First-principles data

Ti (P63/mmc), Zn on Ti's site at the top of the slip by 1/3[-12-10] on (10-10) by r2SCAN (remark: not checked against measurements; this method probably overstates the magnetism) → segregation energy (on the site nearest the fault plane, negative if bound) 0.173 eV, segregation energy (on the lowest site near the fault, negative if bound) -0.197 eV